Calculated properties

dissociation of adsorbed SiBrCl3 into SiBrCl2* and Cl* on Si-terminated NbSi2(10-12) was studied in optB88-vdW//rev-vdW-DF2 (remark: not checked against measurements), where its reaction energy with each species adsorbed separately equals -1.18 eV.
The reaction H* + H* → H2(g) (recombinative desorption) at the two atoms of one dimer (Ge-H and Si-H) on Ge(001)-(2×1):H (lateral cell area of 2.56 nm²) was studied in r2SCAN+rVV10 (remark: not checked against measurements; other bonds change too; the surface rearranged as it relaxed), where its ΔE_rxn (separated products) equals 1.75 eV, its reaction energy to the adsorbed products, before desorption equals 1.71 eV and its energy of desorption of the gaseous product equals 0.05 eV.
Within optB88-vdW//rev-vdW-DF2, SiCl2CH3(a) → SiClCH3(a) + Cl(a) on the Ir(111) facet (remark: not checked against measurements) is found to have a reaction energy with each species adsorbed separately of -0.29 eV.
Within rev-vdW-DF2, RuH(PF3)3(a) → RuH(PF3)2(a) + PF3(a) at the Al-terminated RuAl(100) surface (remark: this method puts whole depositions too far uphill; an adsorbate has partly split) is found to have a reaction energy with each species adsorbed separately of -1.02 eV.
Within r2SCAN+rVV10, the etch step *WOF2 + *F → WOF3(g) (the W is an adatom, and takes F from the terrace) on W(110) with 3.5 F per nm² on its terrace (1.13 nm² cell) (remark: not checked against measurements; the open-shell product is less sure) is found to have a reaction energy including product desorption of 5.02 eV, a ΔE_des of the gaseous product of 5.01 eV and an energy to desorb the gaseous product from its lowest-energy adsorbed form found of 5.11 eV.
Within optB88-vdW//rev-vdW-DF2, the reaction Rh(chd)* → Rh* + chd* on Rh(211) (chd: 1,3-cyclohexadiene) (remark: this method puts whole depositions too far uphill) is found to have a reaction energy with each species adsorbed separately of -0.06 eV.
Within HSE06-D3(BJ)//r2SCAN+rVV10, the reaction H* + H* → H2(g) (recombinative desorption) at the two atoms of one dimer (Ge-H and Ge-H) on otherwise Cl-passivated Ge(001)-2×1 surface (lateral cell area of 2.56 nm²) (remark: not checked against measurements) is found to have a ΔE_rxn (separated products) of 1.39 eV, a reaction energy to the adsorbed products, before desorption of 1.23 eV and an energy of desorption of the gaseous product of 0.16 eV.
Within r2SCAN+rVV10//rev-vdW-DF2, Al(CH3CH(CH2)CH3)3I* + ScI2* → Al(CH3CH(CH2)CH3)2I* + Sc(CH3CH(CH2)CH3)I2* on the Al/Sc-terminated Al3Sc(111) surface (remark: this method puts whole depositions too far uphill; an adsorbate has partly split) is found to have a reaction energy with each species adsorbed separately of -0.95 eV.
Within r2SCAN+rVV10//rev-vdW-DF2, the reaction Ti(N(CH3)2)2(NH)Cl* → Ti(N(CH3)2)2(HCl)N* on N/Ti-terminated TiN(100) (remark: this method puts whole depositions too far uphill) is found to have a reaction energy with each species adsorbed separately of 5.54 eV.
Within RPBE//rev-vdW-DF2, the reaction H2* → 2 H* on Mo(110) precovered with 2.9 (CH3)3CN per nm² (1.75 nm² cell) (remark: not checked against measurements; an adsorbed state may be short-lived; it may split as it lands) is found to have a reaction energy with each species adsorbed separately of -1.14 eV.
Within RPBE//rev-vdW-DF2, PF* dissociation to F* and P* on the Si-terminated NiSi2(111) surface (remark: not checked against measurements) is found to have a reaction energy with each species adsorbed separately of -1.86 eV.
the dissociation of cyclo[CH2CH2CH2CHCH]* into cyclo[CH2CH2CHCHCH]* and H* on the Si-terminated IrSi(011) surface (axes b < a < c) was studied in optB88-vdW//rev-vdW-DF2 (remark: not checked against measurements), where its reaction energy with each species adsorbed separately equals -0.07 eV.
Within rev-vdW-DF2//r2SCAN+rVV10, the reaction O-H* + MoO2Cl2 → O-MoO2Cl* + HCl at a full inhibitor layer of butylphosphonic acid (bound by BuPO3H2 + OH* → PC4H10O3* + H2O; 4.5 per nm²), less one molecule per cell, on hydroxylated monoclinic ZrO2(-111), with 4.5 bridging OH per nm² (1.33 nm² cell) (remark: not checked against measurements; the reference layer relaxed to a lower form) is found to have a ΔE, separated reactants → separated products of 0.60 eV.
Within rev-vdW-DF2//r2SCAN+rVV10, the reaction [C2H3O2]* + Ru(PhEt)(Et-chd) → [C2H3O2]Ru(PhEt)* + Et-chd (Ru(PhEt)(Et-chd) = (1-ethyl-1,4-cyclohexadiene)(ethylbenzene)ruthenium) at a full inhibitor layer of acetic acid (bound by AcOH → C2H3O2* + ½ H2; 7.6 per nm²) on clean (0001) surface of ruthenium (slab cell with a surface area of 1.57 nm²) (remark: not checked against measurements) is found to have a ΔE, separated reactants → separated products of 2.20 eV.
Within r2SCAN+rVV10, the reaction O-AlMe(OiPr)* + O → O-AlMe(OCMe2)* + OH (hydrogen abstraction by a radical; following O-H* + AlMe2(OiPr) → O-AlMe(OiPr)* + CH4; the grafted Al is bonded to one O and one OH of the surface) on α-cristobalite SiO2(101) terminated by 4.9 non-geminal single silanol groups per nm² (lateral cell area of 1.63 nm²) (remark: not checked against measurements) is found to have an energy of reaction between isolated reactants and isolated products of -0.56 eV.
the reaction Ni(acac)* + O* → Ni* + CH3C(O)2CHC(CH3)O* on Ni(111) (acac: acetylacetonate) was studied in rev-vdW-DF2 (remark: this method puts whole depositions too far uphill), where its reaction energy with each species adsorbed separately equals 1.40 eV.